First-principles data

| Crystal | Space group | System | Theory | Remark | Result |
|---|---|---|---|---|---|
| InBPAs | Pmm2 | - | DFT-r2SCAN | without LO-TO splitting | highest phonon wavenumber at q = 0 (without LO–TO splitting) 772 cm-1 |
| SrCaZrPbO₆ | R3 | uniaxially strained by +1.6% along [11̄00] | r2SCAN+rVV10 | - | strain energy per atom 2.032 meV/atom; stress along the uniaxial loading direction (positive for tension) 2.937 GPa |
| SnHfSiGeO₇ | P1 | uniaxially strained by -1.2% along [001] | DFT-r2SCAN | without LO-TO splitting | highest phonon wavenumber at q = 0 (without LO–TO splitting) 952 cm-1 |
| KAg₃TiSe₄ | P4̄3m | - | evGW@r2SCAN | - | calculated E_g^dir 3.108 eV |
| LaYRhPd | Amm2 | - | OFR2 | doubtful: it includes the strain energy of another functional's geometry | enthalpy of formation -0.80 eV/atom |
| MgAg₂Al₂ | C2/m | - | PET-MAD-S 1.6 (machine-learned potential) | - | incompressibility 80 GPa |
| Mg2Si2PSbAs2 | C2 | +1.5% biaxial strain in the (001) plane | DFT-r2SCAN | - | atomic volume 24.7 Å³/atom |
| SrCoO6Br | P312 | +0.5% uniaxial strain along [0001] | DFT-PBEsol | doubtful | mean electronic dielectric constant ε_∞ 7.930; long-wavelength refractive index n_∞ averaged over polarisation directions 2.816 |
| Fe6Ni3Si2Ge | Imm2 | - | DFT-PBEsol | - | atomic volume 11.0 Å³/atom |
| ordered In₀.₂₅Ga₀.₂₅Al₀.₅N | P4̄2m | +2% biaxial strain parallel to (001), zero out-of-plane strain | DFT-r2SCAN | - | strain energy per atom 11.26 meV/atom; ⟨σ_∥⟩ (tension positive) 7.589 GPa |
| Mg₂NiCu | Fm3̄m | - | vdW-DF-C09 | - | atomic volume 14.4 Å³/atom |
| GeSi₅C₆ | P31m | - | DFT-r2SCAN | - | lowest zone-center optical phonon frequency (negative if imaginary) 233.8 cm-1; isotropic average of the lattice thermal conductivity tensor at 300 K 221.3 W/(m·K); κ_lat ⊥ c at 300 K 219.9 W/(m·K); κ_ph ∥ c at 300 K 224.3 W/(m·K); average lattice thermal conductivity of the isotopically pure crystal at 300 K 261.7 W/(m·K) |